First-principles data

## RbCu3S2 in C2/m
HSE results
magnetic moment: 0.00 μB/atom

## Al<sub>3</sub>B<sub>4</sub> in Immm
r²SCAN results
magnetic moment: 0.00 μB/atom

## InTe in R-3m
r²SCAN results
magnetic moment: 0.00 μB/atom

## Pt<sub>4</sub>SiH<sub>2</sub> in I4/mmm
r²SCAN results
magnetic moment: 0.00 μB/atom

## Cu<sub>4</sub>HfLi in F-43m
r²SCAN results
magnetic moment: 0.00 μB/atom

## Ba(N3)I in I4/mmm
r²SCAN results
magnetic moment: 0.00 μB/atom

## LaSbSe in P4/nmm
rev-vdW-DF2 results
magnetic moment: 0.00 μB/atom

## Mg<sub>4</sub>CuAsS<sub>3</sub> in P3m1
HSE results
magnetic moment: 0.00 μB/atom

## NiPtZn2 in P4/mmm
r²SCAN results
magnetic moment: 0.00 μB/atom

## TlSbSe<sub>2</sub> in R3m
r²SCAN results
magnetic moment: 0.00 μB/atom

## Ga<sub>4</sub>Pt<sub>4</sub>Dy<sub>3</sub> in Immm
r²SCAN results
remark: 4f moments left out
magnetic moment: 0.00 μB/atom

## Y<sub>4</sub>SiAs<sub>2</sub>Br in I4/mmm
r²SCAN results
magnetic moment: 0.00 μB/atom

## HfMoTc2 in Fm-3m
GGA-PBEsol results
magnetic moment: 0.00 μB/atom

## PtAlSi in Pnma
GGA-PBE results
magnetic moment: 0.00 μB/atom

## ZnLiNaBr<sub>4</sub> in Pc
r2SCAN+rVV10 results
magnetic moment: 0.00 μB/atom

## MnF<sub>4</sub> in I-42d
r2SCAN+U results
magnetic moment: 0.00 μB/atom

## HgLi<sub>2</sub>SeI<sub>2</sub> in Cmc2<sub>1</sub>
r2SCAN+rVV10 results
magnetic moment: 0.00 μB/atom

## Na2WO4 in Fd-3m
r²SCAN results
magnetic moment: 0.00 μB/atom

## BaH2SI2 in Pnma
r²SCAN results
magnetic moment: 0.00 μB/atom

## NaSeCN in R3m
r²SCAN results
magnetic moment: 0.00 μB/atom

## WNbTlO<sub>6</sub> in Imma
r²SCAN results
magnetic moment: 0.00 μB/atom

## CoZr<sub>2</sub>H<sub>5</sub> in P4/ncc
r²SCAN results
magnetic moment: 0.16 μB/atom

## ThHf3O8 in P1
r²SCAN results
magnetic moment: 0.00 μB/atom

## GaAg<sub>3</sub>I<sub>4</sub> in Pm-3m
r2SCAN+rVV10 results
magnetic moment: 0.00 μB/atom

## PbTaS2 in P-6m2
optB86b-vdW results
magnetic moment: 0.00 μB/atom

## Na<sub>2</sub>KBAs<sub>2</sub> in I4/mmm
r2SCAN+rVV10 results
magnetic moment: 0.00 μB/atom

## Rb<sub>3</sub>PO<sub>4</sub> in P2<sub>1</sub>3
r²SCAN results
magnetic moment: 0.00 μB/atom

## SnNH<sub>2</sub>I in Immm
optB86b-vdW results
magnetic moment: 0.00 μB/atom

## Mo<sub>2</sub>NiLi<sub>7</sub>O<sub>10</sub> in P-1
r²SCAN results
remark: the magnetic order is undecided
magnetic moment: 0.05 μB/atom

## Ti<sub>2</sub>NH in P-42<sub>1</sub>m
r²SCAN results
magnetic moment: 0.00 μB/atom

## Rh<sub>4</sub>SrGe<sub>6</sub> in P-6m2
GGA-PBEsol results
magnetic moment: 0.00 μB/atom

## TaIn<sub>3</sub>Te<sub>4</sub> in I-43m
rev-vdW-DF2 results
magnetic moment: 0.00 μB/atom